DFT results

trigonal ZnO [P3m1]
functional: DFT-r2SCAN
average on-site force constant of Zn: 177 N/m
average on-site force constant of O: 205 N/m

tetragonal BaNi2As2
functional: DFT-r2SCAN
root-mean-square displacement of Ba along one axis at 298 K: 0.104 Å
root-mean-square displacement of Ni along one axis at 298 K: 0.123 Å
root-mean-square displacement of As along one axis at 298 K: 0.111 Å

orthorhombic CdSnSbAs [I2_12_12_1]
functional: r²SCAN+rVV10
root-mean-square displacement of cadmium atoms along a at 298 K: 0.148 Å
RMS atomic displacement (Cd, b axis, 298 K): 0.147 Å
rms vibrational amplitude of cadmium in the c direction at 298 K: 0.149 Å
root-mean-square displacement of tin atoms along a at 298 K: 0.119 Å
RMS atomic displacement (Sn, b axis, 298 K): 0.118 Å
rms vibrational amplitude of tin in the c direction at 298 K: 0.113 Å

trigonal DyAl3Cl12 [P3_112]
functional: DFT-r2SCAN
ordinary refractive index: 1.584
nc: 1.567

rhombohedral CsBrO3 [R3m], positive charge carriers (holes)
functional: HSE06 + SOC
Seebeck coefficient S at T = 900 K and doping concentration 1e+18 cm⁻³: 774 μV/K
Seebeck coefficient S at T = 900 K and doping concentration 1e+19 cm⁻³: 576 μV/K
Seebeck coefficient S at T = 900 K and doping concentration 1e+20 cm⁻³: 380 μV/K
Seebeck coefficient S at T = 900 K and doping concentration 1e+21 cm⁻³: 197 μV/K

MgCu2-type BaPt2
functional: DFT-r2SCAN
plasma frequency ωp: 3.4 eV
vF,rms: 0.46 ×10⁶ m/s
spin-summed Fermi-level DOS: 0.43 per eV per atom
electron-phonon interaction constant λel-ph: 0.34
λtr: 0.31
phonon energy at 50% of the integrated transport EPC strength λtr: 10 meV

TiMoC2 [R3m]
functional: DFT-r2SCAN
atomic volume: 10.3 Å³ per atom

AgNiAlF6 [P-31c]
functional: r²SCAN+U
root-mean-square displacement of Ag along one axis at 0 K: 0.047 Å
root-mean-square displacement of Ni along one axis at 0 K: 0.044 Å
root-mean-square displacement of Al along one axis at 0 K: 0.048 Å
root-mean-square displacement of F along one axis at 0 K: 0.063 Å